Computed values

Ti2V2CN3 [Cmmm], +2.4% uniaxial strain along [001] by DFT (r2SCAN) → mean atomic volume 9.3 Å3/atom
Na2MgTiS4 [I-42m] by DFT (PBEsol) → CBM effective mass 1.36 mₑ
NiAs-type scandium monotelluride by PBEsol+SOC → electronic density of states near the Fermi level (within about 0.2 eV) 0.857 states/eV per atom
Mn5Co [P-62m] by DFT (r2SCAN) (remark: doubtful: two programs disagree under PBEsol) → k (589 nm) 5.830, index of refraction at 193 nm 0.686, k (193 nm) 2.120
SnZnSe2 [P63mc] by hybrid DFT (HSE06) → calculated lowest direct band-gap energy E_dir 1.160 eV, harmonic average of the effective mass of holes over crystal directions 0.368 mₑ
Al5GaN5As [P1] by DFT (PBEsol) (remark: without LO-TO splitting) → highest optical phonon frequency at Γ 680 1/cm
Na2SnMoN4 [I-4] by DFT (r2SCAN) → elastic constant C33 89.71 GPa, elastic constant C44 48.68 GPa, Poisson's ratio (Voigt–Reuss–Hill average) 0.296, vL (polycrystal) 5.300 km s⁻¹, isotropic aggregate VS 2.851 km s⁻¹, θD from the mean sound velocity 380.4 K
C2H9N4O4Sb [Cc] by rVV10 → harmonic average of the effective mass of holes over crystal directions 2.679 mₑ